DFT results

Task: estimate the SCAN result for Rh2CdHg3 [#65] (+1.5% axial strain in the [010] direction).
Answer: electronic density of states near the Fermi level (within about 0.2 eV) 0.367 states/eV per atom

Q: What does r2SCAN give for Rb2ZnF6 [Fm-3m] (remark: doubtful: a missing or small moment may come from starting with too little spin, or none)?
A: The electronic density of states near the Fermi level (within about 0.2 eV) is 1.049 states/eV per atom.

Q: What does WC give for LiZrCu4 [#216]?
A: The electronic density of states near the Fermi level (within about 0.2 eV) is 0.594 states/eV per atom.

Q: What does MS-PBEl give for Mg2ZrTaN4 [P2/m]?
A: The electronic density of states near the Fermi level (within about 0.2 eV) is 0.197 states/eV per atom.

Task: estimate the rev-vdW-DF2 result for Ta3ZrW2 [P4/mmm] (+3% uniaxial strain along [001], other dimensions held).
Answer: electronic density of states near the Fermi level (within about 0.2 eV) 0.983 states/eV per atom

Q: What does LDA give for LaIr5Al2 [#139]?
A: The electronic density of states near the Fermi level (within about 0.2 eV) is 0.550 states/eV per atom.

Q: What does PBEsol give for Ta2RuV2N5 [#156]?
A: The electronic density of states near the Fermi level (within about 0.2 eV) is 0.362 states/eV per atom.

Task: estimate the r2SCAN result for Ni4AgAl5 [#123].
Answer: electronic density of states near the Fermi level (within about 0.2 eV) 0.353 states/eV per atom

Task: estimate the HSE06 result for WNiCu2 [#99].
Answer: electronic density of states near the Fermi level (within about 0.2 eV) 0.506 states/eV per atom, average Fermi velocity 5.072 10⁵ m/s, polycrystalline shear modulus in the Voigt-Reuss-Hill approximation 73.14 GPa, Hill Young's modulus EH 194.3 GPa, elastic tensor component C11 360.1 GPa and elastic tensor component C12 103.5 GPa

Task: estimate the r2SCAN result for AlB2-type vanadium diboride (+1.5% axial strain in the [0001] direction).
Answer: electronic density of states near the Fermi level (within about 0.2 eV) 0.398 states/eV per atom, average Fermi velocity 4.963 10⁵ m/s, energy relative to the unstrained structure 2.485 meV atom⁻¹ and uniaxial tensile stress (negative in compression) 6.947 GPa

Q: What does LAK give for MgTiNi4 [#216]?
A: The electronic density of states near the Fermi level (within about 0.2 eV) is 0.737 states/eV per atom.

Task: estimate the HSE06 result for ScZn2Sb [#139].
Answer: electronic density of states near the Fermi level (within about 0.2 eV) 0.483 states/eV per atom and average Fermi velocity 7.197 10⁵ m/s